First-principles data

formula, case, theory, net Bader charge of the adsorbate [e], adsorption-induced work function change [eV], highest-frequency harmonic mode of the adsorbate [cm⁻¹]
chd adsorbed on Ru(0001) precovered with 1.9 C6H6 per nm², "1.59 nm² cell, chd: 1,3-cyclohexadiene", rev-vdW-DF2, -0.53, -0.08, 3006